First-principles data

| crystal | symmetry | case | method | remark | result |
|---|---|---|---|---|---|
| YAu2Ga2 | I4/mmm | Zn substituting for Ga, 1 in 10 | WC | doubtful: it includes the strain energy of another functional's geometry | ΔE_sub 0.19 eV |
| NbW3Mo6 | P21/m | (010) surface, 8.9 Å film | r²SCAN+SOC | - | workfunction 4.65 eV |
| Co3Ru3TaTi | No. 6 | - | SevenNet-0 (machine-learned potential) | - | shear modulus (VRH average) 44.97 GPa; Young's modulus (Voigt–Reuss–Hill average) 126.2 GPa; maximum phonon frequency at Γ (simulation cell) 232.8 1/cm; E_mix (ref. TaTiCo6 and TaTiRu6, both Pmm2) -11.99 meV/atom; Hill-averaged Poisson ratio 0.403; polycrystalline P-wave velocity 5.001 km s⁻¹ |
| Ge4Si3Sn5 | No. 8 | thallium dopant on a tin site (next to 1 Ge and 3 Sn), 1-in-15 replacement | DFT (PBEsol) | - | ΔE_sub 0.60 eV |